DFT results

Task: estimate the r2SCAN result for oxygen interstitial (O_i) in a-In-Ga-Zn-O with In:Ga:Zn = 1:4:1 (charge -1, with O bonded to Ga at 1.96 Å, Zn at 1.98 Å, Ga at 2.04 Å, Ga at 2.11 Å) (remark: a learned potential made the glass).
Answer: Bader charge of that O -1.31 e

Q: What does PBEsol (partly with r2SCAN force constants) + T-matrix and Boltzmann transport give for H at the O position in monoclinic hafnia (O site with CN = 3, charge q = -1, H off-site in the optimized geometry, carrier scattering excluded, defect conc. 1E20/cm³) (remark: the same calculation in r2SCAN missed its lab check on dopants that give free carriers; the defect's scattering is probably a little low; the change in the bonds probably reaches beyond the atoms calculated; the host's anharmonic force constants fit less well than usual; rough, as an atom is too loosely held to be harmonic)?
A: The mean phonon-defect scattering rate from the force-constant change alone (1.5 THz) is 12 ns⁻¹, the mean phonon-defect scattering rate from the force-constant change alone (2 THz) is 81 ns⁻¹, the mean phonon-defect scattering rate from the force-constant change alone (3 THz) is 65 ns⁻¹, the mean phonon-defect scattering rate from the force-constant change alone (4 THz) is 67 ns⁻¹, the mean phonon-defect scattering rate from the force-constant change alone (6 THz) is 76 ns⁻¹ and the mean phonon-defect scattering rate from the force-constant change alone (8 THz) is 100 ns⁻¹.

Q: What does ωB97M-V//PBE0-D3(BJ) give for the gas-phase reaction BiMe2(CF3) → BiMe2 + CF3 (remark: not checked against measurements)?
A: The bond dissociation enthalpy at 298 K is 227.5 kJ/mol, the Gibbs energy of reaction at 298 K and 1 bar is 176 kJ/mol, the Gibbs energy of reaction at 500 K and 1 bar is 141 kJ/mol and the Gibbs energy of reaction at 700 K and 1 bar is 106 kJ/mol.

Q: What does PBEsol + Boltzmann transport with a constant relaxation time give for CsC8 (cesium graphite) (P6/mmm, no. 191) (after r2SCAN structural relaxation) (remark: the same calculation in r2SCAN missed its lab check on Hall coefficients for a constant mean free path; so anisotropic that a polycrystal's value can lie far from the mean)?
A: The ordinary weak-field Hall coefficient at 295 K (negative if electron-like) (field along a) is -5.57 ×10⁻¹⁰ m³/C, the ordinary weak-field Hall coefficient at 295 K (negative if electron-like) (field along c) is 2.56 ×10⁻¹⁰ m³/C and the ordinary weak-field Hall coefficient at 295 K (negative if electron-like) (averaged over directions) is -2.86 ×10⁻¹⁰ m³/C.

Task: estimate the rev-vdW-DF2 result for solid Al2(C7H17N2)2H4 (C7H17N2 has SMILES CN(C)CC(C)(C)C[NH-]) (molecular crystal, space group P21/c, Z = 2 in the primitive cell, hypothetical structure based on the Ga analogue).
Answer: mean Al-N bond length 1.955 Å, shortest intermolecular H-H contact 2.22 Å, shortest intermolecular C-H contact 3.02 Å, shortest intermolecular C-C contact 3.77 Å and shortest intermolecular Al-Al contact 3.87 Å

Task: estimate the r2SCAN+rVV10 result for the reaction Si-C + H2O → Si-OH + H-C of one molecule with one Si-C bond in amorphous SiOC (9 at.% C, no H, modeled as Si42C10O64) (mean of representative bonds, n = 3) (remark: barely checked against measurements; the glass is a bond-switching model; probably about 0.2 eV too low, to judge by coupled cluster on molecules).
Answer: transition-state energy (relative to the free gas and the empty glass) 2.34 eV and activation barrier (from the molecule's lowest state beside the bond) 2.41 eV

Q: What does transition-state theory on ωB97M-V//r2SCAN+rVV10 give for H2O adsorbed on a full inhibitor layer of butylphosphonic acid (bound by BuPO3H2 + OH* → PC4H10O3* + H2O; 4.7 per nm²) on amorphous Ta2O5 film surface with an areal OH density of 4.7/nm² (simulation cell cross-section 1.27 nm²) (remark: r2SCAN+rVV10 missed its lab check on layers' densities and losses; one patch of a glass that a learned potential made; the reference surface relaxed to a lower form; the slab has a lower form)?
A: The Arrhenius activation energy of molecular desorption (250 °C) is 0.48 eV, the log10 of the rate constant of molecular desorption in s⁻¹ (150 °C) is 10.2, the log10 of the rate constant of molecular desorption in s⁻¹ (250 °C) is 11.3, the log10 of the rate constant of molecular desorption in s⁻¹ (350 °C) is 12.0 and the log10 of the rate constant of molecular desorption in s⁻¹ (450 °C) is 12.5.

Task: estimate the RPBE//rev-vdW-DF2 result for splitting of Rh(CH2CHCH2)(CO)2* into Rh(CO)2* + CH2CHCH2* on the mixed aluminum/rhodium-terminated RhAl(110) surface.
Answer: activation barrier from the adsorbed reactant 0.77 eV and energy of the transition state relative to the gas-phase reactant -0.69 eV

Task: estimate the collision-limit rate theory on ωB97M-V//ωB97X-D3(BJ) result for the gas-phase reaction between BCl3 and atomic H yielding BCl2 and HCl by abstraction (remark: no saddle was found, and the real rate may be far lower).
Answer: log10 of an upper bound on the reaction probability per collision (100 °C, high-pressure limit) -8.3, log10 of an upper bound on the reaction probability per collision (200 °C, high-pressure limit) -6.1, log10 of an upper bound on the reaction probability per collision (300 °C, high-pressure limit) -4.7 and log10 of an upper bound on the reaction probability per collision (400 °C, high-pressure limit) -3.8

Q: What does r2SCAN+rVV10 give for trichloro(cyclopentadienyl)hafnium adsorbed on Si(100)-(2×1), with one H on each dimer atom (1.18 nm² cell)?
A: The shortest distance from the molecule's Hf to the surface's H is 3.00 Å.

Q: What does HSE06-D3//r2SCAN+rVV10 give for atomic O adsorbed on InP(100)-(2×2), ending in P dimers with one H each (coverage 0.72 per nm²) (remark: not checked against measurements; a bond of the surface opens)?
A: The adsorption energy (negative if bound) is -5.18 eV and the adsorption energy (against half a free O2 molecule) is -2.47 eV.

Task: estimate the scalar-relativistic r2SCAN result for the Ar + Tc system (two neutral atoms in free space) (lowest-energy spin-unrestricted solution found).
Answer: net number of unpaired spins (2 Å apart) 5, net number of unpaired spins (2.2 Å apart) 5, net number of unpaired spins (2.4 Å apart) 5, net number of unpaired spins (2.6 Å apart) 5, net number of unpaired spins (2.8 Å apart) 5 and net number of unpaired spins (3 Å apart) 5

Task: estimate the r2SCAN+rVV10 with PBEsol's Born charges and ε∞ result for perovskite SrTiO3 with 1 Ce for Ti in 4 formula units (stress-free, space group P1, pseudocubic axes a ≤ b ≤ c, single domain at 0 K and fixed strain) (remark: this method missed its lab check; the cell is polar, so this may be a frozen ferroelectric's response; omits the quantum motion that keeps real SrTiO3 non-polar).
Answer: mean static permittivity 46.8, static permittivity along a 54.2, static permittivity along b 55.6 and static permittivity along c 30.6

Task: estimate the r2SCAN+rVV10 result for antipolar orthorhombic (Pbca) Hf0.5Zr0.5O2 with N on 3.12% of the anion sites and compensating vacancies on 1.56% of the O sites (stress-free, one quasi-random Hf16Zr16O61N2 cell).
Answer: effective coordination number of N 3.8 and mean bond length of N 2.123 Å

Task: estimate the ωB97M-V without VV10//ωB97X-D3(BJ) result for gaseous CrO2(OH) (name: hydroxodioxochromium) (remark: not checked against measurements).
Answer: mean static electronic polarizability 6.22 Å³

Task: estimate the ωB97M-V//ωB97X-D3(BJ) result for the pre-reactive complex for the protonolysis reaction TiCl4 + H2O2 → Ti(OOH)Cl3 + HCl in the gas phase (spin-zero state) (remark: not checked against measurements).
Answer: enthalpy at 298 K relative to the separated reactants -33.5 kJ/mol